Calculated properties

At the HSE06 level, orthorhombic Al2 Ir2 Ni1 Zn1 Zr3 (No. 38) shows a density of electronic states g(E) within roughly 0.2 eV on either side of the Fermi level of 0.448 states/eV per atom.
According to r2SCAN, the neutral Ca vacancy (V_{Ca}) in tetragonal Ca1 Ga1 Ge1 Rh2 (No. 107) (25-atom supercell) has a density of electronic states g(E) within roughly 0.4 eV on either side of the Fermi level of 0.398 states/eV per atom.
At the HSE12s level, the (11-20) surface plane of hexagonal Au2 Ga2 Hf1 La1 (No. 187) (t_film = 4.4 Å) shows a density of electronic states g(E) within roughly 0.2 eV on either side of the Fermi level of 1.007 states/eV per atom.
According to HSE06, Se incorporated on the Te sublattice (Se_{Te}) in cubic Au3 Na1 Te4 Ti1 (No. 215) (6.25% Se-doped) has a calculated widest band gap in the vicinity of the Fermi level of 1.307 eV and a calculated ε(lowest unoccupied) − ε(highest occupied) of 1.307 eV.